crystal	space group	theory	volume [Å³ per atom]
ordered AlAs0.75P0.25	#215	rev-vdW-DF2	22.8